DFT results

| Formula | Space group | System | Theory | Remark | Result |
|---|---|---|---|---|---|
| Al(C2H5)Cl(ads) → AlCl(ads) + C2H5(ads) on mixed-terminated (Al/Ni) NiAl(110) | - | - | optB88-vdW//rev-vdW-DF2 | this method puts whole depositions too far uphill | reaction energy (each species adsorbed separately) 0.59 eV |
| free pair of neutral magnesium and thallium atoms | - | lowest electronic state found, unrestricted calculation | scalar-relativistic ωB97M-V | unlike r2SCAN's | net number of unpaired spins (1.8 Å apart) 1 |
| a shorted capacitor of wurtzite Al0.67Sc0.33N (0001) between Pt(111) electrodes | - | 8 cation planes thick, ordered alloy with zigzag chains of the rarer cation, fcc Pt strained to fit the film, abrupt single-domain model, with 1/3 N removed and 1/3 O added for each outermost cation at its top interface | spin-polarized r²SCAN+rVV10 on geometries relaxed without spin | not checked against measurements | energy difference between the polarities (polarized up minus down) 0.02 J/m² |
| low-density amorphous structure of InGaZnO4 at 4.75 grams per cubic centimetre | - | O atom (bonded to 2 In and 1 Ga at 1.90 to 2.07 Å), defect-free, melt-quenched sample 8 | HSE06 on r²SCAN geometries | such values missed their lab check; a learned potential made the glass | quadrupole coupling C_Q of ¹⁷O 5.73 MHz |
| amorphous MoO3 with 4.1 OH per nm² (a model of molybdenum's native oxide) | - | reaction O-H* + Hf(NMe2)4 → O-Hf(NMe2)3* + HNMe2 (Hf(NMe2)4 = tetrakis(dimethylamido)hafnium), 1.46 nm² cell, gas at 10 Pa | transition-state theory on HSE06-D3(BJ)//r²SCAN+rVV10 | not checked against measurements; a structure isn't fully relaxed; an upper limit; its electronic state is in doubt; one patch of a glass that a learned potential made; the path was followed in a higher electronic state | Arrhenius activation energy of desorption of the gaseous product (250 °C) 1.17 eV; log10 of the rate constant of desorption of the gaseous product in s⁻¹ (250 °C) 7.5 |
| OH-terminated anatase TiO2(001) (4.7 terminal OH nm⁻²) | - | In atom (in C2H6In; bonded to 2 C, and to 2 O of the surface) of the adsorbed product of the step O-H* + InMe3 → O-InMe2* + CH4, areal coverage of 0.78 per square nanometer | PBEsol ΔSCF on r²SCAN+rVV10 geometries | not checked against measurements; the real surface's full reconstruction is left out; the product may have lower forms | core-level In 3d5/2 binding-energy shift (relative to In bonded to 3 C in gaseous InMe3) -0.57 eV |
| isolated Pt adatom on a monolayer of Ag grown pseudomorphically on Pt(111) | - | - | GGA-PBEsol | the added element's arrangement is assumed | distance to the nearest Ag atom (at its lowest site) 2.60 Å; height above the clean surface's outermost atom (at its lowest site) 1.97 Å; Bader charge (at its lowest site) -0.32 e; magnitude of its Hirshfeld spin moment (at its lowest site) 0.00 μB; energy in the hcp hollow less that in the fcc hollow 0.067 eV |
| an isolated pair of neutral Br and Rh atoms | - | lowest electronic state found, relative to the separate atoms | scalar-relativistic r²SCAN | not checked against measurements; the basis may hold a barely bound electron too tightly | interaction energy (0.35 Å apart) 6476.8 eV; interaction energy (0.4 Å apart) 4567.1 eV |
| clean Rh(111) surface | - | H2 adsorbed, in-plane cell area 0.99 nm², pressure of the gas 10 Pa | transition-state theory on rev-vdW-DF2//r²SCAN+rVV10 | this method missed its lab check on desorption; its electronic state is in doubt; r2SCAN+rVV10's magnetism here may be an artefact; the adsorbed molecule has a nearly broken bond | log10 of the equilibrium fractional coverage by the intact molecule, ignoring reactions (250 °C) -5.0 |
| Cu2O(100) with a bridging OH density of 5.6 nm⁻², as a model of the native oxide on Cu | - | reaction Ru(chd)(CO)3 → Ru(chd)(CO)2* + CO (Ru(chd)(CO)3 = tricarbonyl(1,3-cyclohexadiene)ruthenium), in-plane cell area 1.43 nm², pressure of the gas 10 Pa | transition-state theory on rev-vdW-DF2//r²SCAN+rVV10 | this method missed its lab check on sticking probabilities | Arrhenius activation energy of the reaction from the adsorbed state (250 °C) 1.22 eV; log10 of the rate constant of the reaction from the adsorbed state in s⁻¹ (250 °C) 0.3; log10 of the reverse rate constant in s⁻¹ (250 °C) 10.0; log10 of the reaction probability per collision (250 °C) -12.7 |
| amorphous In-Zn oxide (In:Zn = 1:2) | - | Zn atom (bonded to 5 O at 1.96 to 2.34 Å), defect-free, quenched sample 2 | LAK on r²SCAN geometries | such values missed their lab check; a learned potential made the glass | quadrupole coupling C_Q of ⁶⁷Zn -18.5 MHz |
| TiBr2(ads) → TiBr(ads) + Br(ads) on TiSi(210) (Si termination, b < c < a setting) | - | - | rev-vdW-DF2 | the saddle has no imaginary mode on a rigid slab | Ti-Br distance in the transition state (breaking bond) 3.99 Å; net Bader charge on the adsorbate in the transition state -0.23 e; zero-point correction to the forward barrier -0.02 eV |
| Hf(CH3NCH2)(N(CH3)2)3 adsorbed on Hf/N-terminated HfN(100) | - | - | r²SCAN+rVV10//rev-vdW-DF2 | the same calculation in rev-vdW-DF2 missed its lab check; the program warned about an electronic state | formation energy (against Hf(s), CH4(g), NH3(g) and H2(g)) 2.36 eV |
| zinc-blende SiGe | F-43m | interstitial Si, an ordered alloy, charge +2, Td symmetry, local vibrational mode: the highest of 2 found about its light atoms, mostly of atoms other than the defect's Si, 3-fold degenerate | RPBE at r²SCAN's lattice | further local modes may be missing | harmonic wavenumber (64-site cell, one k-point) 425 cm-1 |
| reaction SnH2(CO)(g) + e⁻ → SnH2⁻(g) + CO⁺(g) + e⁻ | - | - | PBE0-D3(BJ)//ωB97X-D3(BJ) | not checked against measurements | thermochemical threshold energy at 0 K 13.29 eV |
| Si dangling bond (backed by two O and one Si) with added SH near the interface of SiO2 on Si(110) | - | 1.4 Å deep in a-SiO2, measured from interface 1 | HSE | one site in one model; the site was built around H, so may be tight; a lower structure may be missing; not checked against measurements | passivation reaction energy (negative if exothermic) exchanging atoms with orthorhombic S8 and H2 molecules (Fermi level at mid-gap of Si) -1.57 eV; passivation reaction energy (negative if exothermic) from H2S, releasing 1/2 H2 (Fermi level at mid-gap of Si) -1.15 eV |